formula & symmetry & case & method & remark & surface formation energy [J/m²] & lab value \\
\hline
Ga$_4$Ni$_3$ & No. 12 & (001) slab, d$_{slab}$ = 9.1 Å & r2SCAN+rVV10 & - & 1.50 & - \\
NiP & Pbca & (010) surface, 6.9 Å film & GGA-PBEsol & - & 1.06 & - \\
Ca$_2$Sr$_2$SiGe & No. 31 & (100) slab, d$_{slab}$ = 7.4 Å & PW91 & doubtful: it includes the strain energy of another functional's geometry & 0.75 & - \\
LiCa4GaAs4 & Cm & (010) surface, 8.5 Å film & PBE+D3(BJ) & doubtful: it includes the strain energy of another functional's geometry & 1.07 & - \\
rutile vanadium dioxide & No. 136 & (001) slab, d$_{slab}$ = 4.2 Å & AM05 & doubtful: it includes the strain energy of another functional's geometry & 1.49 & - \\
delta′-niobium mononitride & - & (11$\bar{2}$0) slab, d$_{slab}$ = 4.5 Å & PET-MAD-S 1.6 (machine-learned potential) & - & 2.66 & - \\
Al$_2$Ga$_2$SiO$_8$ & No. 12 & (001) slab, d$_{slab}$ = 22.4 Å & GGA-PBEsol & - & 1.60 & - \\
Al$_4$CuRu & No. 123 & (101) slab, d$_{slab}$ = 13.4 Å & GGA-PBEsol & - & 1.30 & - \\
Sn$_3$CuAu$_2$ & No. 164 & (10$\bar{1}$0) slab, d$_{slab}$ = 7.4 Å & r²SCAN & doubtful: it includes the strain energy of another functional's geometry & 0.75 & - \\
metallic lithium & No. 225 & (001) slab, d$_{slab}$ = 19.4 Å & GGA-PBEsol & - & 0.51 & - \\
Mg$_2$AsI & No. 156 & (11$\bar{2}$0) slab, d$_{slab}$ = 8.2 Å & LDA & doubtful: it includes the strain energy of another functional's geometry & 0.59 & - \\
Zr$_2$HfN$_3$ & No. 59 & (010) slab, d$_{slab}$ = 4.6 Å & GGA-PBE & - & 1.44 & - \\
SnRu$_2$SeS$_2$ & No. 7 & (010) slab, d$_{slab}$ = 18.1 Å & LDA & doubtful: it includes the strain energy of another functional's geometry & 1.35 & - \\
zinc blende indium(III) phosphide & No. 216 & (110) slab, d$_{slab}$ = 16.6 Å & GGA-PBE & doubtful: it includes the strain energy of another functional's geometry & 0.63 & surface energy = 0.86 J/m² (single crystal, (110) face, indentation bend fracture) \\
rammelsbergite (NiAs2) & Pnnm & (100) surface, 7.0 Å film & LDA & - & 1.67 & - \\
Ni$_2$GeSi & No. 4 & (100) slab, d$_{slab}$ = 9.2 Å & r²SCAN & - & 0.58 & - \\
L21 InCu$_2$Sc & - & (110) slab, d$_{slab}$ = 4.5 Å & PET-OMat-S (machine-learned potential) & - & 1.25 & - \\
Ga$_5$P$_2$As$_3$ & No. 160 & (11$\bar{2}$0) slab, d$_{slab}$ = 4.0 Å & GGA-PBE & - & 0.47 & - \\
GaBP$_2$ & No. 156 & (11$\bar{2}$0) slab, d$_{slab}$ = 7.0 Å & GGA-PBEsol & - & 0.63 & - \\
LaPt2Si2 & P4/nmm & (100) surface, 4.3 Å film & PET-OMat-S (machine-learned potential) & - & 1.13 & - \\
Ti$_2$N$_2$O & No. 36 & (010) slab, d$_{slab}$ = 9.0 Å & MACE-MPA-0+D3(BJ) (machine-learned potential) & - & 1.48 & - \\
Os$_2$P$_2$NCl & No. 7 & (010) slab, d$_{slab}$ = 16.8 Å & GGA-PBE & doubtful: it includes the strain energy of another functional's geometry & 0.11 & - \\
Hf3TiO8 & Immm & (001) surface, 10.0 Å film & MACE-MPA-0 (machine-learned potential) & - & 0.87 & - \\
W$_2$GeSi$_3$ & No. 38 & (010) slab, d$_{slab}$ = 6.9 Å & rev-vdW-DF2 & doubtful: it includes the strain energy of another functional's geometry & 2.31 & - \\